According to PET-MAD-S 1.6+D3(BJ) (machine-learned potential), B<sub>6</sub>AsP<sub>3</sub>Sb<sub>2</sub> (P1) (remark: without LO-TO splitting) has a top optical phonon of 776 cm⁻¹.